Calculated properties

Within mBEEF, CaInGe (#12) (on the lattice of SrInGe) is found to have a computed E_gap of 0.00 eV. Within HSE06, La3YO6 (Cm) is found to have a computed E_gap of 5.38 eV. MgC2 (magnesium acetylide) (#136) (+1% biaxial strain in the (001) plane, other dimensions held) was studied in HSE06, where its computed E_gap equals 3.85 eV. Within PBEsol+DMFT, ZrTiZn4 (F-43m) (+2.25% biaxial strain in the (001) plane) is found to have a computed E_gap of 0.00 eV. Within r²SCAN, Y2CN2O2 (#164) (-1.5% biaxial strain in the (0001) plane) is found to have a computed E_gap of 4.51 eV. Within HSE06, SnSi3 (P3m1) (-2% uniaxial strain along [0001]) is found to have a computed E_gap of 0.51 eV. Within HSE06, Ag2CdSiS3Te (#8) is found to have a computed E_gap of 1.54 eV. Gd3AlO (#115) was studied in HSE06, where its computed E_gap equals 0.00 eV. RbBe2F5 (C2) was studied in PBEsol0, where its computed E_gap equals 10.29 eV. Ga3NPAs (#44) was studied in r²SCAN, where its computed E_gap equals 0.17 eV. Cd2Be2S3Se (Amm2) was studied in HSE06, where its computed E_gap equals 2.56 eV. Within r2SCAN+SOC, Al4NP2Sb (#156) is found to have a computed E_gap of 0.00 eV.